Simulation summary

crystal; system; method; remark; ΔE_rxn (electronic) [eV]; reaction free energy ΔG(T = 200 °C, p_i = 1 bar for each gas) [eV]; reaction free energy ΔG(T = 300 °C, p_i = 1 bar for each gas) [eV]; reaction free energy ΔG(T = 400 °C, p_i = 1 bar for each gas) [eV]
reaction Cu(acac)2(g) + Si2H6(g) → Cu(s) + 2 SiH3OC(CH3)(CHC(CH3)(O))(g); acac: acetylacetonate; optB88-vdW//rev-vdW-DF2; this method missed its lab check, putting depositions too far uphill; -1.65; -1.58; -1.58; -1.57
reaction Ni(iPr-amd)2(g) + 4 SiH2Cl2(g) → NiSi2(s) + 2 SiCl2(g) + 6 C2H4(g) + 4 HCN(g) + 5 H2(g) + 4 HCl(g); iPr-amd: N,N'-diisopropylacetamidinate; RPBE//rev-vdW-DF2; this method missed its lab check, putting depositions too far uphill; 13.40; 0.32; -2.03; -4.38
the reaction Ni(tmeda)Cl2(g) + SiH4(g) → Ni(s) + tmeda(g) + SiCl2(g) + 2 H2(g); tmeda: tetramethylethylenediamine; r2SCAN+rVV10//rev-vdW-DF2; this method missed its lab check, putting depositions too far uphill; 1.50; -0.17; -0.48; -0.78
reaction Hf(CH3O)(MeCp)2(CH3)(g) + 2 SiH2I2(g) → HfSi(s) + 2 cyclo[C(CH2)CHCHCHCH](g) + SiI4(g) + HCHO(g) + 3 H2(g) + CH4(g); -; rev-vdW-DF2; this method missed its lab check, putting depositions too far uphill; 4.91; 1.38; 0.75; 0.13
reaction 2 MoOCl4(g) + 2 SiH4(g) → MoSi2(s) + MoO2Cl2(g) + 3 Cl2(g) + 4 H2(g); -; rev-vdW-DF2; this method missed its lab check, putting depositions too far uphill; 4.44; 2.08; 1.63; 1.18
the reaction ZrCl4(g) + 8 SiH3Cl(g) → ZrSi2(s) + 6 SiCl2(g) + 12 H2(g); -; RPBE//rev-vdW-DF2; this method missed its lab check, putting depositions too far uphill; 8.57; 2.74; 1.66; 0.57
reaction TiCpCl3(g) + 7/2 SiH2I2(g) → TiSi2(s) + 3/2 SiCl2(g) + 5/2 C2H2(g) + 7/2 H2(g) + 7 I(g); -; RPBE//rev-vdW-DF2; this method missed its lab check, putting depositions too far uphill; 19.09; 13.05; 11.88; 10.70
reaction Ru(acac)3(g) + BH3(g) → Ru(s) + BH2OC(CH3)(CHC(CH3)(O))(g) + 1/5 CHCCHCO(g) + 2.433 CH3CHCH2(g) + 19/10 CO2(g); acac: acetylacetonate; optB88-vdW//rev-vdW-DF2; this method missed its lab check, putting depositions too far uphill; -0.88; -3.81; -4.39; -4.96